PBE gives a neutral P interstitial in Ru2PSb (Pmn21) (32-atom cell) a displacement d$_{max}$ of the most displaced host atom of 0.849 Å. r2SCAN predicts that Ga substituting for Sn (site 1 of 2) in SnGeSiN4 (Pm) (1 in 4) (remark: doubtful) has a total spin moment per cell of 0.292 Bohr magnetons and a maximum site-projected spin moment of 0.195 Bohr magnetons. RPBE gives a neutral C interstitial in SnSiC2 (P3m1) (36-atom cell) a total spin moment per cell of 2 Bohr magnetons and a maximum site-projected spin moment of 0.702 Bohr magnetons. PBE predicts that In3AsSb2 (Imm2) has an enthalpy of formation of -0.15 eV per atom.